KHBr₂ (space group I4/mcm) by HSE06 hybrid DFT → enthalpy of formation -1.13 eV atom⁻¹
Cs₈S₂TeSe (space group C2/m) by mBEEF → enthalpy of formation -1.20 eV atom⁻¹
LaYO₃ (lanthanum yttriate) (space group R3̄) by HSE06 hybrid DFT → enthalpy of formation -3.57 eV atom⁻¹
WMoCr (space group P3m1) by DFT (PBEsol) → enthalpy of formation 0.06 eV atom⁻¹
Ag2SnTe3 (space group Fdd2) by HSE06 hybrid DFT (remark: doubtful: it includes the strain energy of another functional's geometry) → enthalpy of formation -0.21 eV atom⁻¹
HfZrPtSe6 (space group Cm) by vdW-DF-C09 (remark: doubtful: it includes the strain energy of another functional's geometry) → enthalpy of formation -1.01 eV atom⁻¹
InAu₃ (space group Fm3̄m) by RPA@r2SCAN → enthalpy of formation -0.10 eV atom⁻¹
Li2RaGeTe4 (space group I-42m) by PET-MAD-S 1.6 (machine-learned potential) → enthalpy of formation -0.97 eV atom⁻¹
CuGa₂PSeS (space group C222₁) by PET-OMAD-S (machine-learned potential) → enthalpy of formation -0.49 eV atom⁻¹
GeSbF₅ (space group P1) by vdW-DF3-opt2 (remark: doubtful: it relaxed to a cell whose proportions differ from the given one's by over 8%) → enthalpy of formation -2.31 eV atom⁻¹
SbS₂ (space group C2/m) by TM (remark: doubtful: it includes the strain energy of another functional's geometry) → enthalpy of formation -0.31 eV atom⁻¹
Ba2CdAsBi (space group Cmc21) by PET-MAD-S 1.6+D3(BJ) (machine-learned potential) → enthalpy of formation -1.07 eV atom⁻¹
Ta₈Nb (space group I4/mmm) by MACE-MPA-0 (machine-learned potential) → enthalpy of formation 0.00 eV atom⁻¹
Ag4CuNi4 (space group C2/m) by PET-OMat-S (machine-learned potential) → enthalpy of formation 0.14 eV atom⁻¹
RhCu₄Zn₅ (space group P4/mmm) by DFT (PBEsol) → enthalpy of formation -0.17 eV atom⁻¹
GaS (gallium monosulfide) (space group I4/mcm) by DFT-LDA → enthalpy of formation -0.56 eV atom⁻¹ [measured: GaS (P63/mmc): formation enthalpy -50 kcal/mol (298 K)]